Q: What does a mean-field microkinetic model on rev-vdW-DF2 (worse than guessing on published processes) give for CoSi2 ALD (thermal, substrate: Si-terminated CoSi2(111), pulse 1: Co(acetylacetonate)3, pulse 2: Si3H8) (doses: 10 Pa for 2 s then 100 Pa for 10 s, with 5 s purges, acac: acetylacetonate) (remark: this model missed its lab check; growth from the precursor alone may be false; the model has no sink for the precursor's carbon, so any that stays limits growth; no growth of CoSi2, with solid SiO2 favoured; that may be false, as this functional puts deposition too far uphill; not yet steady)?
A: The net GPC (Co, 400 °C) is 0.011 atoms/nm² and the net GPC (Si, 400 °C) is 0.023 atoms/nm².

Q: What does a mean-field microkinetic model on rev-vdW-DF2 (worse than guessing on published processes) give for CoSi growth by thermal ALD from the tetramethylethylenediamine complex Co(tmeda)Cl2 followed by Si3H8 on a CoSi(100) surface terminated by both Co and Si (doses: 10 Pa for 2 s then 100 Pa for 10 s, with 5 s purges, tmeda: tetramethylethylenediamine) (remark: this model missed its lab check; growth from the precursor alone may be false; the precursor already loosens a ligand as it lands; the model has no sink for the precursor's carbon, so any that stays limits growth; some by-products' volatility is assumed; unlimited, CVD-like growth from an endless supply of gas, off the film's composition, with solid C favoured; the amount may depend on the film's assumed reach)?
A: The net GPC (Co, 400 °C) is 38 atoms/nm² and the net GPC (Si, 400 °C) is 77 atoms/nm².